DFT results

the reaction hfac* + NH3* → Hhfac* + NH2* on Ir(211), Hhfac: hexafluoroacetylacetone (enol), hfac: hexafluoroacetylacetonate by optB88-vdW//rev-vdW-DF2 (remark: the same calculation in rev-vdW-DF2 missed its lab check; a lower minimum lies just before the saddle) -> energy barrier measured from the isolated adsorbed reactants 1.18 eV
reaction SiBr4* → SiBr3* + Br* on Si-terminated ZrSi2(021) (axes c < a < b) by harmonic transition-state theory on optB88-vdW//rev-vdW-DF2 (remark: the same calculation in rev-vdW-DF2 missed its lab check on barriers) -> log10(k1/s⁻¹), forward step, T = 200 °C 11.7, log10(k1/s⁻¹), forward step, T = 300 °C 11.9, log10(k1/s⁻¹), forward step, T = 400 °C 12.1, lg(k_rev/s⁻¹) at 300 °C, site-normalised, unit coverages -4.2, log10 of the reactive uptake coefficient per gas-surface collision at T = 300 °C -0.2
adsorbate-free Si(001)-(2×1) surface whose three outermost layers are germanium, reaction Ge2H6(g) → GeH3* + GeH3* (dissociative adsorption; the two halves go to facing atoms of two dimer rows) at whichever two nearby dimer atoms give the lowest path (bare Ge and bare Ge), slab model with a 2.36 nm² lateral cell by r2SCAN+rVV10 (remark: this method missed its lab check on barriers) -> forward reaction barrier from the adsorbed state 0.62 eV, transition-state energy relative to the separated reactants 0.03 eV, ΔE‡_rev 1.48 eV, overall kinetic barrier (largest cumulative energy climb between any state and a later one) 0.62 eV
wet-etch step in which aqueous HF2⁻ breaks the SiH(OH)-Si bond on a Si(100)-like edge of the H-capped Si10 cage, 3 additional explicit H₂O, etchant at 1 mol L⁻¹, associative reaction path by ωB97M-V/SMD//B3LYP-D4 (remark: this method missed its lab check; the change with temperature is unreliable; the vibrations don't confirm a saddle) -> largest free energy barrier at 80 °C measured from the reactants or any preceding minimum 62.5 kJ/mol, log₁₀(k_TST/s⁻¹) per bond (80 °C, [etchant] = 1 M) 3.6
gaseous InH3(SMe2), name: (dimethyl sulfide)trihydridoindium by binary-encounter-Bethe (BEB) theory on Hartree-Fock orbitals with an ωB97M-V threshold (remark: not checked against measurements) -> total electron impact ionisation cross-section at 10 eV 0.134 Å², total electron impact ionisation cross-section at 12 eV 1.14 Å², total electron impact ionisation cross-section at 15 eV 2.83 Å², total electron impact ionisation cross-section at 20 eV 6.03 Å², total electron impact ionisation cross-section at 30 eV 10.4 Å², total electron impact ionisation cross-section at 50 eV 14.0 Å²
nitrogen substituting for oxygen in amorphous indium zinc oxide with In:Zn = 5:1, O site with Zn–O = 1.90 Å and In–O = 2.09, 2.22 Å before defect formation, EF = E_CBM, chemical potentials from ½N2 and ½O2 by HISS (remark: a learned potential made the glass; not checked against measurements, and a related check on crystals missed; a single hole may be bound too weakly; one site in one model) -> ΔEf (charge 0) 4.61 eV
wurtzite GaN (space group P63mc), Cr on Ga's site, charge +1, spin 1, about C3v symmetry by PBEsol on HSE06 geometries -> net unpaired spin on all chromium atoms combined 1.85 electrons, net unpaired spin on all gallium atoms combined 0.11 electrons, net unpaired spin on all nitrogen atoms combined 0.04 electrons
a free-standing (011) film of 8 cation layers cut from polar orthorhombic (Pca21) ZrO2, polar axis c, with 3 H2O taken up on each face per 38 Å² cell by r2SCAN+rVV10 (remark: not checked against measurements) -> mean cation–anion bond length in cation layer 7 (numbered from the positively polarized face) 2.135 Å, mean cation–anion bond length in cation layer 8 (numbered from the positively polarized face) 2.129 Å
a-Ga-Zn-O (cation ratio Ga:Zn = 5:1), O atom (bonded to 3 Ga at 1.86 to 1.97 Å), sample 1, generated by quenching, no defect introduced by HSE06 on r2SCAN geometries (remark: such values missed their lab check; a learned potential made the glass) -> oxygen-17 quadrupolar coupling C_Q 5.84 MHz
SbOBr2 + Br⁺ dissociation channel of isolated SbOBr3⁺ by ωB97M-V//ωB97X-D3(BJ) (remark: not checked against measurements) -> dissociation energy D_0 4.02 eV
gaseous TeMe(OH) by PBE0-D3(BJ) -> Te-C bond length (central atom to ligand) 2.127 Å, Te-O bond length (central atom to ligand) 1.968 Å, IAO atomic charge at the Te center 0.58 e, Bader charge of the central Te atom 0.77 e
W(110), with half a layer of O in threefold hollows (2×1), band of the symmetric W-O stretch of O bonded to three W (8 modes per cell), computational cell 1.1 nm² in area by r2SCAN+rVV10 (remark: such values missed their lab check in r2SCAN+rVV10) -> intensity-weighted band center in the harmonic approximation 596 1/cm
(301)[010] STGB in C11b MoSi2 by RPBE (remark: not checked against measurements) -> grain-boundary energy, γGB 1.630 J m⁻²
amorphous In-Ga-Zn oxide (In:Ga:Zn = 2:1:2), O atom (neighbours Zn at 1.97 Å (which has 4 O), In at 2.13 Å (6 O), Zn at 2.13 Å (4 O), In at 2.15 Å (5 O); 2.89 Å from the defect) at an O vacancy (charge +2; the missing O was bonded to 2 Ga and 1 Zn; nearest metals Zn at 2.1 Å, Ga at 2.3 Å, Ga at 2.8 Å, Zn at 3.1 Å and In at 3.1 Å) by LAK on r2SCAN geometries (remark: such values missed their lab check; a learned potential made the glass) -> oxygen-17 quadrupolar coupling C_Q 2.76 MHz, quadrupole asymmetry parameter η 0.50
Si30B8O72 model of borosilicate glass with four B for every 15 Si, reaction B-O + HF → B-F + H-O of one molecule with one B-O bond, at one 1.37 Å bond of the attacked BO3 unit, selected for low transition-state energy, the leaving O bridging 1 B and 1 Si at an angle of 124° by r2SCAN on r2SCAN+rVV10 geometries (remark: the same calculation in r2SCAN+rVV10 missed its lab check on reaction energies; the glass is a bond-switching model) -> ΔE_rxn (vs. free molecule + empty glass, negative = favourable) -0.65 eV
α-cristobalite SiO2(101) surface with 4.9 single silanol groups per nm², C atom (in C4H11O2Si; bonded to 3 H and C) of the adsorbed product of the step O-Si(nPr)(OMe)2* + H2O → O-Si(nPr)(OH)(OMe)* + MeOH (earlier: Si(nPr)(OMe)3 binds at O-H and loses OMe as MeOH), θ = 0.61 nm⁻² by HSE06 ΔSCF on r2SCAN+rVV10 geometries (remark: not checked against measurements; the product may have lower forms) -> core-level C 1s binding-energy shift (relative to C bonded to 3 H and C in gaseous Si(nPr)(OMe)3) -0.34 eV